Computed values

Calculations on LiLa$_3$GeS$_7$ [P6$_3$, #173] with HSE06 yield a calculated band gap of 2.85 eV. Experimentally, it has a band gap of 3.02 eV (hexagonal).
With r²SCAN, we obtain for Sc$_4$Rh$_2$PdCu [R$\bar{3}$m, #166] a ħω_p of 4.86 eV, a v$_F$,rms of 5.24 ×10⁵ m/s, a ρλ of 11.4 ×10⁻¹⁶ Ω m², a plasma frequency along the direction where it is lowest of 4.85 eV, a ħω_p (max) of 4.88 eV and a ρλ along the most favorable axis of 11.2 ×10⁻¹⁶ Ω m².
With r²SCAN, we obtain for Ba$_2$RhPdGe [P4/nmm, #129] an ε$_2$ at 3 eV excluding the intraband (Drude) term of 10 and an ε$_2$ at 5 eV excluding the intraband (Drude) term of 4.6.
Calculations on FeNi$_6$Zn [P4/mmm, #123] with r²SCAN yield an on-site magnetic moment m_Fe of 3.14 μB and an on-site magnetic moment m_Zn of -0.04 μB.
Calculations on ScHfAs$_2$ [R$\bar{3}$m, #166] with r²SCAN yield a formation energy from the elements of -1.37 eV per atom.
With r²SCAN+rVV10, we obtain for Mg3Sb2 [C2/m] a nearest-neighbour Mg–Sb distance of 2.74 Å.
Calculations on Sr$_2$AlGe [Amm2, #38] with r²SCAN yield an EFG V$_{zz}$ (Al) of -0.92 ×10²¹ V/m², a η of the EFG at Al of 0.22, a magnitude of C$_Q$(Al) of 3.25 MHz, a highest-frequency Al NQR line of 0.966 MHz, an EFG V$_{zz}$ (Ge) of -2.15 ×10²¹ V/m² and a η of the EFG at Ge of 0.87.
With r²SCAN, we obtain for Nb4W3Mo4 [C2/m] a real dielectric function ε$_1$(633 nm) of -3.8 and an imaginary part of the dielectric constant at a wavelength of 633 nm of 26.
Calculations on Ca4Ag3Au2 [P-3m1] with r²SCAN yield a light transmittance τ$_v$ of a 10 nm layer of 40 %, a width of the photon-energy range with hyperbolic dispersion of 0.00 eV and a ⟨ε$_2$^inter⟩ (800–2500 nm) of 39.
With r²SCAN+rVV10, we obtain for Cs$_6$Au$_3$I$_2$Br [C2/m, #12] a nearest-neighbour Cs–Au distance of 3.57 Å, a nearest-neighbour Cs–Br distance of 3.64 Å and a nearest-neighbour Cs–I distance of 3.78 Å.
With r²SCAN+rVV10, we obtain for C$_{30}$H$_{24}$N$_4$ [P$\bar{1}$, #2] a formation energy from the elements of 0.03 eV per atom.
With r²SCAN+rVV10, we obtain for SrLa$_2$Se$_3$ [P$\bar{3}$m1, #164] an ε$_2$ at 0.5 eV excluding the intraband (Drude) term of 13, an ε$_2$ at 0.75 eV excluding the intraband (Drude) term of 6.3, an ε$_2$ at 1 eV excluding the intraband (Drude) term of 28, an ε$_2$ at 1.25 eV excluding the intraband (Drude) term of 8.2, an ε$_2$ at 1.5 eV excluding the intraband (Drude) term of 3.6 and an ε$_2$ at 2 eV excluding the intraband (Drude) term of 2.4.
With r²SCAN, we obtain for URuGa5 [P4/mmm] an atomic volume of 18.1 A^3/atom.
With r²SCAN, we obtain for RbPb [I4$_1$/acd, #142] an energy above hull (E$_{hull}$) of 0.0 meV per atom, a cohesive energy (E$_{coh}$) of 2.15 eV per atom, a density ρ of 5.49 g/cm³ and a formation energy with SOC of -0.389 eV per atom.
With r²SCAN + spin-orbit coupling, we obtain for InAlWO₆ [No. 163] a valence-band spin splitting Δ$_v$ of 0.00 meV, a VB spin-splitting coefficient α of 0.00 eV Å, a conduction-band spin splitting of 0.00 meV and a spin-splitting coefficient α for conduction electrons of 0.00 eV Å.
Calculations on YZrRu [P$\bar{6}$2m, #189] with r²SCAN yield a nearest-neighbour Zr–Ru distance of 2.65 Å and a nearest-neighbour Y–Ru distance of 2.92 Å.